At the LAK level, Zr4Co7Ge6 in #229 shows a density of states within about 0.4 eV of the Fermi energy of 0.440 states/eV per atom.

According to DFT-PBEsol, the (11-20) surface of alpha-GeTe in R3m (6.2 Å film) has a conduction band minimum below the vacuum level of 4.38 eV. As measured, GeTe (R3m) has an electron affinity of 4.2 eV (2e+20 carriers per cm³, from Al-Al2O3-GeTe junction, tunnelling).